Calculated properties

With r2SCAN+rVV10, we obtain for P42/mnm MgF2(110) on P-4m2 HgCdTe2(100) [zincblende (110)], fit 2 an interfacial work of separation of 0.534 J/m2, a minimum interfacial distance of 2.39 Å and a dipole-induced potential shift at the interface of 0.517 eV.

Calculations on LaGa2 (0001) on BaF2 (111) with r2SCAN+rVV10 (remark: this method failed a lab check: work of separation) yield an interfacial work of separation of 0.743 J/m2.

Calculations on AlP (100) on CaO (100) with r2SCAN+rVV10 yield an interfacial work of separation of 1.47 J/m2, a minimum interfacial distance of 1.82 Å and a dipole-induced potential shift at the interface of 2.81 eV.

With r2SCAN+rVV10, we obtain for ThSe (100) on Cu (111) an interfacial work of separation of 1.98 J/m2, a minimum interfacial distance of 2.66 Å and a CPD of -2.36 eV.

Calculations on MgF2 (110) on NaAlF4 (010) with r2SCAN+rVV10 yield an interfacial work of separation of 0.264 J/m2, a minimum interfacial distance of 2.36 Å and a dipole-induced potential shift at the interface of 0.0876 eV.

Calculations on TaON (100) on BiGaO3 (100), fit 2 with r2SCAN+rVV10 yield an interfacial work of separation of 1.75 J/m2, a minimum interfacial distance of 1.97 Å and a dipole-induced potential shift at the interface of 2.00 eV.

Calculations on Fm-3m TiN(100) on Fm-3m BaO(100) with r2SCAN+rVV10 (remark: this method failed a lab check: work of separation) yield an interfacial work of separation of 0.733 J/m2.

Calculations on Au (111) on Li2Te (111) with r2SCAN+rVV10 (remark: this method failed a lab check: work of separation) yield an interfacial work of separation of 0.798 J/m2.

With r2SCAN+rVV10, we obtain for MgS (100) on rhombohedral GeTe (11-20) an interfacial work of separation of 0.331 J/m2, a minimum interfacial distance of 3.21 Å and a dipole-induced potential shift at the interface of -0.0519 eV.

With r2SCAN+rVV10, we obtain for BaNiO3 (10-10) on hexagonal CuAlO2 (11-20) an interfacial work of separation of 0.993 J/m2, a minimum interfacial distance of 1.87 Å and a dipole-induced potential shift at the interface of -1.95 eV.

With r2SCAN+rVV10, we obtain for SrNbO3 (010) on SrTiO3 (100) (remark: this method failed a lab check: work of separation) an interfacial work of separation of 3.33 J/m2.

With r2SCAN+rVV10, we obtain for Fm-3m TaC(100) on I4/mcm Hf2Si(001) an interfacial work of separation of 4.13 J/m2, a minimum interfacial distance of 2.27 Å and a CPD of -0.535 eV.

With r2SCAN+rVV10, we obtain for TiSi2 (001) [Cmcm] on SrZnF4 (101) (remark: this method failed a lab check: work of separation) an interfacial work of separation of 1.15 J/m2.

With r2SCAN+rVV10, we obtain for P42/mnm RuO2(101) on Fm-3m PbF2(110) (remark: this method failed a lab check: work of separation) an interfacial work of separation of 0.778 J/m2.

With r2SCAN+rVV10, we obtain for Pnma Co2Si(100) on Fm-3m CaS(100) (remark: this method failed a lab check: work of separation) an interfacial work of separation of 1.59 J/m2.

With r2SCAN+rVV10, we obtain for Fm-3m BaF2(110) on Fddd Sc2Se3(001) an interfacial work of separation of 0.994 J/m2, a minimum interfacial distance of 1.98 Å and a dipole-induced potential shift at the interface of -1.68 eV.

With r2SCAN+rVV10, we obtain for LiCl (100) on Rb2PbCl6 (100) an interfacial work of separation of 0.158 J/m2, a minimum interfacial distance of 2.52 Å and a dipole-induced potential shift at the interface of 0.431 eV.

With r2SCAN+rVV10, we obtain for Pnma TiSi(210) on P42/mnm SnO2(100) (remark: this method failed a lab check: work of separation) an interfacial work of separation of 2.40 J/m2.

With r2SCAN+rVV10, we obtain for CaS (100) on Ba2CaWO6 (001) an interfacial work of separation of 1.29 J/m2, a minimum interfacial distance of 2.26 Å and a dipole-induced potential shift at the interface of 1.94 eV.

With r2SCAN+rVV10, we obtain for MgCl2 (0001) on SnSe (100) [Pnma], fit 2 an interfacial work of separation of 0.231 J/m2, a minimum interfacial distance of 3.64 Å and a dipole-induced potential shift at the interface of -0.163 eV.

Calculations on NdGa2 (10-12) on GaSb (100) with r2SCAN+rVV10 (remark: this method failed a lab check: work of separation) yield an interfacial work of separation of 2.00 J/m2.

Calculations on Sb(0001) on MgO(001) (rock salt structure) with r2SCAN+rVV10 (remark: this method failed a lab check: a work of adhesion's change between two substrates) yield an interfacial work of separation of 0.320 J/m2, a W_adh (upper limit 2 × metal surface energy) of 0.323 J/m2 and a contact angle (CA) of 85.7 deg.

Calculations on Fm-3m Na2O(110) on Pm-3m CsBr(110), fit 2 with r2SCAN+rVV10 yield an interfacial work of separation of 0.307 J/m2, a minimum interfacial distance of 2.96 Å and a dipole-induced potential shift at the interface of 0.228 eV.

With r2SCAN+rVV10, we obtain for SrF2 (110) on LiRhO2 (10-14) an interfacial work of separation of 0.950 J/m2, a minimum interfacial distance of 2.07 Å and a dipole-induced potential shift at the interface of -1.23 eV.

Calculations on c-BN (110) on MgTe (11-20) with r2SCAN+rVV10 yield an interfacial work of separation of 0.397 J/m2, a minimum interfacial distance of 2.28 Å and a dipole-induced potential shift at the interface of -0.221 eV.

With r2SCAN+rVV10, we obtain for TiAlN2 (001) [rock salt (100)] on LiF (100) (remark: this method failed a lab check: work of separation) an interfacial work of separation of 1.44 J/m2.

Calculations on ZnGeP2 (100) on GaP (100), fit 2 with r2SCAN+rVV10 yield an interfacial work of separation of 2.54 J/m2, a minimum interfacial distance of 2.34 Å and a dipole-induced potential shift at the interface of -0.230 eV.

Calculations on Fddd TiSi2(001) on I4/mmm SnF4(001) with r2SCAN+rVV10 (remark: this method failed a lab check: work of separation) yield an interfacial work of separation of 1.56 J/m2.

Calculations on Zr (10-11) on PtSb (10-11), fit 4 with r2SCAN+rVV10 yield an interfacial work of separation of 3.81 J/m2, a minimum interfacial distance of 2.55 Å and a CPD of -0.993 eV.

With r2SCAN+rVV10, we obtain for GaF3 (01-12) on Zr3GeO8 (001) an interfacial work of separation of 1.50 J/m2, a minimum interfacial distance of 1.90 Å and a dipole-induced potential shift at the interface of 1.89 eV.

With r2SCAN+rVV10, we obtain for Fm-3m RbF(100) on Pm-3m ScF3(110), fit 2 an interfacial work of separation of 0.924 J/m2, a minimum interfacial distance of 1.98 Å and a dipole-induced potential shift at the interface of -4.03 eV.

With r2SCAN+rVV10, we obtain for R-3c GaF3(10-14) on Fm-3m KBr(100) an interfacial work of separation of 0.435 J/m2, a minimum interfacial distance of 2.51 Å and a dipole-induced potential shift at the interface of 2.41 eV.